amorphous zirconium silicon niobium oxide (Zr0.55Si0.26Nb0.19O2.095); r2SCAN (remark: a learned potential made the glass); static dielectric constant: 17.2
amorphous hafnium yttrium zirconium magnesium oxide (Hf0.6Y0.16Zr0.16Mg0.08O1.84); r2SCAN (remark: a learned potential made the glass); static dielectric constant: 19.7
amorphous ZTO (Sn:Zn = 56:44); r2SCAN (remark: a learned potential made the glass); static dielectric constant: 14.6
amorphous Se-S-As (29 at.% S and 13 at.% As, balance Se); r2SCAN (remark: a learned potential made the glass); static dielectric constant: 7.26
amorphous silicon boron oxide (Si0.62B0.38O1.81); r2SCAN (remark: a learned potential made the glass); static dielectric constant: 3.65
amorphous zirconium aluminum germanium oxide (Zr0.62Al0.2Ge0.18O1.9); r2SCAN (remark: a learned potential made the glass); static dielectric constant: 17.2
amorphous Se-As (7 at.% As, balance Se); r2SCAN (remark: a learned potential made the glass); static dielectric constant: 8.38
amorphous ZrYON (32.1 at.% Zr, 4.4 at.% Y, 48.9 at.% O and 14.6 at.% N); r2SCAN (remark: a learned potential made the glass); static dielectric constant: 25.2
amorphous silicon germanium niobium oxide (Si0.63Ge0.26Nb0.11O2.055); r2SCAN (remark: a learned potential made the glass); static dielectric constant: 4.81
amorphous hafnium aluminum oxide (Hf0.73Al0.27O1.865); r2SCAN (remark: a learned potential made the glass); static dielectric constant: 16.0
amorphous tantalum yttrium silicon oxide (Ta0.59Y0.22Si0.19O2.185); r2SCAN (remark: a learned potential made the glass); static dielectric constant: 12.6
amorphous silicon strontium aluminum oxide (Si0.66Sr0.24Al0.1O1.71); r2SCAN (remark: a learned potential made the glass); static dielectric constant: 7.10
amorphous tantalum zirconium silicon oxide (Ta0.71Zr0.23Si0.06O2.355); r2SCAN (remark: a learned potential made the glass); static dielectric constant: 18.7
amorphous SiCaZrON (21.8 at.% Si, 10.5 at.% Ca, 5.3 at.% Zr, 58.1 at.% O and 4.4 at.% N); r2SCAN (remark: a learned potential made the glass); static dielectric constant: 9.02
amorphous Si34Ge33Te33; r2SCAN (remark: a learned potential made the glass); static dielectric constant: 19.2
amorphous Te-Se-Si-In (22 at.% Se, 21 at.% Si and 5 at.% In, balance Te); r2SCAN (remark: a learned potential made the glass); static dielectric constant: 13.2
amorphous IZO (In:Zn = 93:7); r2SCAN (remark: a learned potential made the glass); static dielectric constant: 15.5
amorphous ITZO (In:Zn:Sn = 54:38:8); r2SCAN (remark: a learned potential made the glass); static dielectric constant: 14.9
amorphous Se-P (13 at.% P, balance Se); r2SCAN (remark: a learned potential made the glass); static dielectric constant: 9.99
amorphous titanium tantalum silicon oxide (Ti0.64Ta0.31Si0.05O2.155); r2SCAN (remark: a learned potential made the glass); static dielectric constant: 22.5
amorphous B39K30Si22Al9 oxide; r2SCAN (remark: a learned potential made the glass); static dielectric constant: 5.38
amorphous Ga/Al-doped In2O3 (11 cation % Ga and 9 cation % Al); r2SCAN (remark: a learned potential made the glass); static dielectric constant: 15.0
a-In₂O₃-HfO₂-SiO₂ (molar ratio 49.3:37.3:13.4); r2SCAN (remark: a learned potential made the glass); static dielectric constant: 16.5
amorphous ITO (In:Sn = 51:49); r2SCAN (remark: a learned potential made the glass); static dielectric constant: 16.1
amorphous SiMgYAlON (26.4 at.% Si, 7.2 at.% Mg, 4.7 at.% Y, 4.3 at.% Al, 25.3 at.% O and 32.1 at.% N); r2SCAN (remark: a learned potential made the glass); static dielectric constant: 10.1
amorphous Ge-S-Se-Te (21 at.% S, 16 at.% Se and 13 at.% Te, balance Ge); r2SCAN (remark: a learned potential made the glass); static dielectric constant: 22.4
amorphous zinc tin gallium oxide (Zn0.58Sn0.3Ga0.12O1.36); r2SCAN (remark: a learned potential made the glass); static dielectric constant: 14.0
amorphous In50Ga26Zn15Si9 oxide; r2SCAN (remark: a learned potential made the glass); static dielectric constant: 14.4
amorphous zinc aluminum silicon tin oxide (Zn0.57Al0.18Si0.18Sn0.07O1.34); r2SCAN (remark: a learned potential made the glass); static dielectric constant: 11.0
amorphous aluminum silicon oxide (Al0.55Si0.45O1.725); r2SCAN (remark: a learned potential made the glass); static dielectric constant: 6.28
amorphous aluminum barium magnesium oxide (Al0.51Ba0.39Mg0.1O1.255); r2SCAN (remark: a learned potential made the glass); static dielectric constant: 12.2
amorphous S-Ge-Si (10 at.% Ge and 5 at.% Si, balance S); r2SCAN (remark: a learned potential made the glass); static dielectric constant: 4.81